According to r²SCAN, δ-BIBO has a maximum phonon wavenumber of 1331 1/cm, a highest zone-center longitudinal optical phonon frequency of 1331 1/cm, a mean phonon frequency of 608 1/cm, a θ$_{D}$ (from mean phonon frequency) of 1167 K, a largest gap in the vibrational density of states (VDOS) of 0 1/cm and a zero-point energy of 113.2 meV per atom.
According to r²SCAN, α-aluminium oxide has a maximum phonon wavenumber of 906 1/cm, a highest zone-center longitudinal optical phonon frequency of 906 1/cm, a mean phonon frequency of 502 1/cm, a θ$_{D}$ (from mean phonon frequency) of 962 K, a largest gap in the vibrational density of states (VDOS) of 0 1/cm and a zero-point energy of 93.3 meV per atom. Experimentally, Al2O3 (R-3c) has a Debye temperature of 1045 K (α, calorimetric, from low-temperature specific heat).
According to r2SCAN+rVV10, Tl$_{4}$PbI$_{6}$ [Pbam, #55] has a maximum phonon wavenumber of 112 1/cm, a mean phonon frequency of 54 1/cm, a θ$_{D}$ (from mean phonon frequency) of 103 K, a largest gap in the vibrational density of states (VDOS) of 0 1/cm, a zero-point energy of 10.0 meV per atom and a constant-volume specific heat (Cv, 298 K) of 0.153 J/(g K).
At the r²SCAN level, CaBiO$_{2}$Cl [P2$_{1}$/m, #11] shows a maximum phonon wavenumber of 621 1/cm, a highest zone-center longitudinal optical phonon frequency of 621 1/cm, a mean phonon frequency of 250 1/cm, a θ$_{D}$ (from mean phonon frequency) of 479 K, a largest gap in the vibrational density of states (VDOS) of 0 1/cm and a zero-point energy of 46.5 meV per atom.
According to r2SCAN+rVV10, RbLiNpCl6 [P-31c] has a maximum phonon wavenumber of 328 1/cm, a mean phonon frequency of 144 1/cm, a θ$_{D}$ (from mean phonon frequency) of 275 K, a largest gap in the vibrational density of states (VDOS) of 21 1/cm, a zero-point energy of 26.7 meV per atom and a constant-volume specific heat (Cv, 298 K) of 0.392 J/(g K).
At the r2SCAN+U level, Sc3VO6 [R-3] shows a maximum phonon wavenumber of 720 1/cm, a highest zone-center longitudinal optical phonon frequency of 714 1/cm, a mean phonon frequency of 371 1/cm, a θ$_{D}$ (from mean phonon frequency) of 712 K, a largest gap in the vibrational density of states (VDOS) of 16 1/cm and a zero-point energy of 69.1 meV per atom.
At the r²SCAN level, Li2Ti3O7 [P21/m] shows a maximum phonon wavenumber of 967 1/cm, a highest zone-center longitudinal optical phonon frequency of 967 1/cm, a mean phonon frequency of 399 1/cm, a θ$_{D}$ (from mean phonon frequency) of 765 K, a largest gap in the vibrational density of states (VDOS) of 0 1/cm and a zero-point energy of 74.2 meV per atom.
According to r²SCAN, Mg2GeSiN4 [Pmn21] has a maximum phonon wavenumber of 959 1/cm, a highest zone-center longitudinal optical phonon frequency of 959 1/cm, a mean phonon frequency of 488 1/cm, a θ$_{D}$ (from mean phonon frequency) of 936 K, a largest gap in the vibrational density of states (VDOS) of 0 1/cm and a zero-point energy of 90.7 meV per atom.
At the r²SCAN level, Ba$_{3}$MgGeN$_{4}$ [Pnna, #52] shows a maximum phonon wavenumber of 635 1/cm, a mean phonon frequency of 275 1/cm, a θ$_{D}$ (from mean phonon frequency) of 528 K, a largest gap in the vibrational density of states (VDOS) of 12 1/cm, a zero-point energy of 51.2 meV per atom and a constant-volume specific heat (Cv, 298 K) of 0.331 J/(g K).
According to r²SCAN, copper(II) aluminate (CuAl$_{2}$O$_{4}$) [I4$_{1}$/amd, #141] has a maximum phonon wavenumber of 776 1/cm, a highest zone-center longitudinal optical phonon frequency of 776 1/cm, a mean phonon frequency of 434 1/cm, a θ$_{D}$ (from mean phonon frequency) of 834 K, a largest gap in the vibrational density of states (VDOS) of 0 1/cm and a zero-point energy of 80.8 meV per atom.
At the r²SCAN level, Sr$_{2}$Fe$_{3}$O$_{3}$S$_{2}$ [Pbam, #55] shows a maximum phonon wavenumber of 614 1/cm, a highest zone-center longitudinal optical phonon frequency of 614 1/cm, a mean phonon frequency of 230 1/cm, a θ$_{D}$ (from mean phonon frequency) of 441 K, a largest gap in the vibrational density of states (VDOS) of 41 1/cm and a zero-point energy of 42.7 meV per atom.
According to r²SCAN, Ba$_{2}$TaO$_{4}$ [I4/mmm, #139] (remark: may be too low, without LO-TO splitting) has a maximum phonon wavenumber of 667 1/cm.
At the r2SCAN+U level, trilithium hexafluoroferrate (Li$_{3}$FeF$_{6}$) [Pna2$_{1}$, #33] shows a maximum phonon wavenumber of 634 1/cm, a highest zone-center longitudinal optical phonon frequency of 634 1/cm, a mean phonon frequency of 309 1/cm, a θ$_{D}$ (from mean phonon frequency) of 593 K, a largest gap in the vibrational density of states (VDOS) of 0 1/cm and a zero-point energy of 57.5 meV per atom.
At the r2SCAN+U level, Ni2FeSbO6 [R3] shows a maximum phonon wavenumber of 706 1/cm, a highest zone-center longitudinal optical phonon frequency of 701 1/cm, a mean phonon frequency of 371 1/cm, a θ$_{D}$ (from mean phonon frequency) of 713 K, a largest gap in the vibrational density of states (VDOS) of 30 1/cm and a zero-point energy of 69.1 meV per atom.
According to r²SCAN, La$_{3}$GaO$_{6}$ [Cmc2$_{1}$, #36] has a maximum phonon wavenumber of 646 1/cm, a highest zone-center longitudinal optical phonon frequency of 644 1/cm, a mean phonon frequency of 289 1/cm, a θ$_{D}$ (from mean phonon frequency) of 554 K, a largest gap in the vibrational density of states (VDOS) of 48 1/cm and a zero-point energy of 53.7 meV per atom.
At the r²SCAN level, K$_{2}$NaAlO$_{3}$ [Cmme, #67] shows a maximum phonon wavenumber of 837 1/cm, a highest zone-center longitudinal optical phonon frequency of 837 1/cm, a mean phonon frequency of 308 1/cm, a θ$_{D}$ (from mean phonon frequency) of 591 K, a largest gap in the vibrational density of states (VDOS) of 121 1/cm and a zero-point energy of 57.3 meV per atom.